Computed values

Task: estimate the LDA result for perovskite-type SrTiO3 in which hafnium replaces 1 of the titanium atoms in 4 formula units ((111) film at -2% biaxial strain, space group P1, pseudocubic axes a ≤ b ≤ c, single domain at 0 K and fixed strain) (remark: the same calculation in r2SCAN+rVV10 missed its lab check; for one orientation of the dopants; the cell is polar, so this may be a frozen ferroelectric's response; omits the quantum motion that keeps real SrTiO3 non-polar).
Answer: smallest principal static dielectric constant εs,min 93.5, median eigenvalue of the static permittivity tensor εs 134 and maximum principal static relative permittivity 212

Q: What does r²SCAN+rVV10 with PBEsol's Born charges and ε∞ give for rutile-type TiO2 ((110) film at -3% biaxial strain, space group Imma, the ideal rutile cell's axes a ≤ b, single domain at 0 K and fixed strain) (remark: this method missed its lab check; functionals give different space groups; undoped rutile TiO2 comes out much too soft)?
A: The smallest principal static dielectric constant εs,min is 43.5, the median eigenvalue of the static permittivity tensor εs is 76.0 and the maximum principal static relative permittivity is 101.

Task: estimate the r²SCAN+rVV10 with PBEsol's Born charges and ε∞ result for perovskite SrTiO3 with 2 Nb for Ti and 1 Sr vacancy in 8 formula units (lowest arrangement found, stress-free, space group P2, pseudocubic axes a ≤ b ≤ c, single domain at 0 K and fixed strain) (remark: this method missed its lab check; a very soft mode makes the permittivity uncertain along one axis; the cell is polar, so this may be a frozen ferroelectric's response; omits the quantum motion that keeps real SrTiO3 non-polar).
Answer: smallest principal static dielectric constant εs,min 81.8, median eigenvalue of the static permittivity tensor εs 269 and maximum principal static relative permittivity 436

Task: estimate the LDA result for perovskite-type SrTiO3 in which zirconium replaces 1 of the titanium atoms in 4 formula units ((111) film at 0% biaxial strain, space group P1, pseudocubic axes a ≤ b ≤ c, single domain at 0 K and fixed strain) (remark: the same calculation in r2SCAN+rVV10 missed its lab check; a very soft mode makes the permittivity uncertain normal to the film; for one orientation of the dopants; the cell is polar, so this may be a frozen ferroelectric's response; omits the quantum motion that keeps real SrTiO3 non-polar).
Answer: smallest principal static dielectric constant εs,min 56.0, median eigenvalue of the static permittivity tensor εs 153 and maximum principal static relative permittivity 178